First-principles data

1. SrMg2Bi2 in P-3m1, No. 164, Bi self-interstitial (Bi(i)): r²SCAN+rVV10 with HSE06 band edges number of unpaired spins in charge state +3 0.00, number of unpaired spins in charge state +2 1, number of unpaired spins in charge state 0 1, number of unpaired spins in charge state -1 0.00